{"compound": "monoclinic indium gallium aluminum phosphide (InGaAlP3)", "space_group": "Pm, No. 6", "system": "Pb at the Ga position (Pb_Ga) (site 1 of 2), 1 of 4 replaced", "method": "r2SCAN meta-GGA", "ΔE_sub [eV]": 2.06}
{"compound": "monoclinic Ga4Al4AsPSb6", "space_group": "Cm, No. 8", "method": "r2SCAN meta-GGA", "E_f [eV/atom]": -0.25}
{"compound": "tetragonal Y-Ti-Al compound YTi2Al4", "space_group": "I4/mmm, No. 139", "system": "neutral N interstitial (N_i), vs. pure elements, 28 atoms/cell", "method": "r2SCAN+rVV10", "E_f [eV]": -2.06}
{"compound": "Ni2Si3", "space_group": "P63/mmc", "system": "neutral Ni vacancy, 40-atom cell", "method": "BLYP", "average DOS within approximately ±0.4 eV of the Fermi level [states/eV per atom]": 0.285}
{"compound": "monoclinic HfTiN2Se", "space_group": "C2/m, No. 12", "method": "HSE06 hybrid DFT", "remark": "doubtful", "calculated band gap E_g [eV]": 0.37}
{"compound": "hexagonal vanadium tungsten nitride (VW5N6)", "space_group": "P-6m2, No. 187", "method": "DFT (PBEsol)", "average DOS within approximately ±0.4 eV of the Fermi level [states/eV per atom]": 0.482}
{"compound": "CaInAlS4", "space_group": "Cmcm", "system": "neutral H interstitial, 28-atom cell, from the pure elements", "method": "LAK", "remark": "doubtful: it includes the strain energy of another functional's geometry", "E_f [eV]": 1.56}
{"compound": "monoclinic Ru-Co-Ni compound RuCoNi", "space_group": "C2/m, No. 12", "method": "DFT (PBEsol)", "remark": "without LO-TO splitting", "maximum zone-center phonon frequency (no LO-TO splitting) [cm^-1]": 282}